- Cl$_{3}$ORb$_{6}$ (R$\bar{3}$c): r2SCAN+rVV10 energy above the convex hull 18 meV/atom, cohesion energy 2.87 eV/atom, density ρ 2.99 g cm⁻³
- hexagonal CaAgAs(0001)/rhombohedral BaNiF$_{6}$(11$\bar{2}$0) heterojunction: r2SCAN+rVV10 with HSE06 band edges conduction band offset (CaAgAs relative to BaNiF$_{6}$) -0.09 eV
- GeHfTe$_{4}$ (Cmc2$_{1}$): HSE06 + SOC Seebeck coefficient S of the undoped material at room temperature 24 μV K⁻¹, Seebeck coefficient S of the undoped material at 600 K -6 μV K⁻¹, Seebeck coefficient S of the undoped material at 900 K -4 μV K⁻¹
- ZrAgAu (P21/m): r²SCAN electric field gradient (EFG) V$_{zz}$ at gold nuclei -5.11 ×10²¹ V/m², Au quadrupolar asymmetry parameter η$_{Q}$ 0.75, absolute value of the nuclear quadrupole coupling constant of gold 67.6 MHz, maximum gold nuclear quadrupole resonance (NQR) frequency 36.8 MHz
- Heusler Rh2MnSn (Fm-3m), neutral Sn vacancy, Sn-rich: r²SCAN (remark: ends as Mn on Sn's site beside a vacancy of Mn) formation energy 2.00 eV
- Cu$_{3}$InO$_{6}$ (Cmmm), neutral In monovacancy, In-rich: r²SCAN (remark: ends as another defect, in which one Cu atom has moved into the empty site) formation energy 5.88 eV
- CoFeSi (P$\bar{3}$m1): r²SCAN Fe 3d orbital occupancy per atom 6.9, centre of gravity of the occupied Fe 3d states with respect to the Fermi energy -2.79 eV, Co 3d orbital occupancy per atom 8.0, centre of gravity of the occupied Co 3d states with respect to the Fermi energy -2.56 eV, Si 3p orbital occupancy per atom 3.0, centre of gravity of the occupied Si 3p states with respect to the Fermi energy -5.16 eV
- Fe$_{2}$GeSc$_{6}$ (Immm): r2SCAN + SOC MAE density 0.063 MJ/m³, MAE 0.036 meV per magnetic atom
- Rh$_{4}$Sc$_{3}$Sn (R$\bar{3}$m): r²SCAN (remark: elastically unstable) second-order elastic constant C$_{44}$ 4.9 GPa, second-order elastic constant C$_{14}$ -47.0 GPa
- MgCoMn3O8 (Cm): r2SCAN+U G-modulus 61.3 GPa, elastic modulus (E) 160 GPa, Poisson's ratio (μ) 0.30, density ρ 4.44 g cm⁻³, incompressibility K 135 GPa, universal elastic anisotropy index 0.81
- HfCuAu (I4mm), 197Au Mössbauer spectrum: r²SCAN Au quadrupole splitting -0.53 mm/s, electric field gradient (EFG) V$_{zz}$ at gold nuclei -4.95 ×10²¹ V/m², Au quadrupolar asymmetry parameter η$_{Q}$ 0.00
- θ-Al2O3 (C2/m), Hf on Al's site next to a vacancy of O: HSE06 donor level (1+/0) above E$_{v}$ 4.51 eV, donor level (1+/0) below E$_{c}$ 2.06 eV, acceptor level (0/1-) above E$_{v}$ 5.66 eV, acceptor level (0/1-) below E$_{c}$ 0.92 eV
- CuFeCr2O7 (P1): r²SCAN exchange stiffness coefficient 3.8 pJ/m
- TbRu2P2 (I4/mmm): r²SCAN lowest plasmon excitation energy 18.31 eV, spectral width of the indefinite-permittivity range 0.00 eV
- Mg$_{2}$O$_{8}$Te$_{3}$ (C2/c), holes: r2SCAN + SOC (S²σ/τ)_max at T = 600 K 23 ×10¹⁰ W/(m K² s), (S²σ/τ)_max at T = 900 K 26 ×10¹⁰ W/(m K² s)
- Ag$_{2}$AlAu$_{2}$InLi$_{2}$ (P$\bar{4}$m2): r²SCAN Ag quadrupolar asymmetry parameter η$_{Q}$ 0.06, electric field gradient (EFG) V$_{zz}$ at gold nuclei -1.96 ×10²¹ V/m², Au quadrupolar asymmetry parameter η$_{Q}$ 0.64, absolute value of the nuclear quadrupole coupling constant of gold 26.0 MHz, maximum gold nuclear quadrupole resonance (NQR) frequency 13.8 MHz
- Sr5SbP2 (I4/mcm): r2SCAN+rVV10 formation enthalpy -1.25 eV/atom
- AuCu$_{4}$Sb$_{3}$Sr$_{2}$ (P$\bar{4}$m2), 197Au Mössbauer spectrum: r²SCAN Au quadrupole splitting 2.44 mm/s, electric field gradient (EFG) V$_{zz}$ at gold nuclei 23.0 ×10²¹ V/m², Au quadrupolar asymmetry parameter η$_{Q}$ 0.00
- MoO$_{6}$TiV$_{2}$ (R3): r2SCAN+U rms displacement of Ti along c at 298 K 0.067 Å, r.m.s. amplitude of thermal vibration of Ti transverse to the c-axis at T = 298 K 0.065 Å, rms displacement of V along c at 298 K 0.063 Å, r.m.s. amplitude of thermal vibration of V transverse to the c-axis at T = 298 K 0.065 Å, rms displacement of Mo along c at 298 K 0.056 Å, r.m.s. amplitude of thermal vibration of Mo transverse to the c-axis at T = 298 K 0.059 Å
- B$_{2}$BaSe$_{6}$ (Cmce): r2SCAN + SOC intrinsic conductivity normalised by the relaxation time τ at 900 K 2.2e-05 ×10¹⁸ per Ω m s
- amorphous GeSbTe (atomic ratio Ge:Sb:Te = 40:8:52): r2SCAN with HSE06's shift (remark: a learned potential made the glass; this method failed a lab check: Tauc gap, between like materials) calculated optical band gap E$_{g}$ from the Tauc plot 0.513 eV
- GaInO$_{4}$Zn (R3m), interstitial K atom, in the growth that favours it most: r2SCAN with HSE06 band edges formation energy at the VBM for charge state +1 1.37 eV, formation energy at the VBM for charge state 0 4.35 eV
- Cu$_{5}$MnPt$_{2}$ (Pbam): r2SCAN + SOC MAE density 0.39 MJ/m³, MAE 0.25 meV per magnetic atom
- S$_{8}$Si$_{2}$SrY$_{2}$ (Cc), holes: r2SCAN + SOC (remark: The holes are so heavy that they may hop rather than move in bands, which the calculation assumes) Seebeck coefficient α for a doping density of 1e+21/cm³ at room temperature 104 μV K⁻¹
- Al$_{2}$BaSi$_{2}$ (Cmcm): r2SCAN + SOC (remark: The undoped crystal's own electrons and holes change the coefficient by 10 μV/K or more up to 10²¹ per cm³ at 300 K, up to 10²¹ at 600 K and up to 10²¹ at 900 K, and the second set's often at heavier doping and lower temperature too. Those values, of which some even have their sign reversed, hang on the overlap, and on giving electrons and holes the same relaxation time. r2SCAN can close a real gap) Seebeck coefficient S of the undoped material at room temperature -6 μV K⁻¹, Seebeck coefficient S of the undoped material at 900 K -4 μV K⁻¹
- FeAuBr5 (C2/c): r2SCAN+U+rVV10 electric field gradient (EFG) V$_{zz}$ at gold nuclei 11.4 ×10²¹ V/m², Au quadrupolar asymmetry parameter η$_{Q}$ 0.90, absolute value of the nuclear quadrupole coupling constant of gold 151 MHz, maximum gold nuclear quadrupole resonance (NQR) frequency 85.0 MHz
- Au$_{3}$Pd$_{3}$Y$_{2}$ (R32): r²SCAN electric field gradient (EFG) V$_{zz}$ at gold nuclei -25.3 ×10²¹ V/m², Au quadrupolar asymmetry parameter η$_{Q}$ 0.34, absolute value of the nuclear quadrupole coupling constant of gold 334 MHz, maximum gold nuclear quadrupole resonance (NQR) frequency 170 MHz
- CoFeNiTi (Pmmm): r2SCAN + SOC orbital moment per Ti atom (M ∥ a) -0.013 Bohr magnetons, Fe orbital magnetic moment (spin quantization axis along b) 0.049 Bohr magnetons
- CaCoO$_{10}$Si$_{4}$ (Ccce), at 300 K: r2SCAN+U median group velocity of heat-carrying phonons along the direction of lowest thermal conductivity 1.7 km/s, median relaxation time of heat-carrying phonons along the lowest-κ direction 1.1 ps
- CdMo$_{3}$O$_{12}$Th (P6$_{3}$/m), at 300 K: r²SCAN phononic part of the thermal conductivity 1.6 W/mK, isotopically pure lattice thermal conductivity 1.6 W/mK, lattice thermal conductivity κ$_{L}$ for 100 nm grains 1.4 W/mK, lattice thermal diffusivity α$_{L}$ 0.80 mm²/s, heat-capacity-weighted anharmonic phonon linewidth as a percentage of frequency 3.6
- N$_{4}$Sr$_{3}$W (Pmn2$_{1}$), W monovacancy: r2SCAN with HSE06 band edges triple donor level (3+/2+) above E$_{v}$ 0.71 eV
- MoPt2-type Pt$_{2}$V (Immm): vdW-DF2 magnetic moment per atom 0.00 Bohr magnetons per atom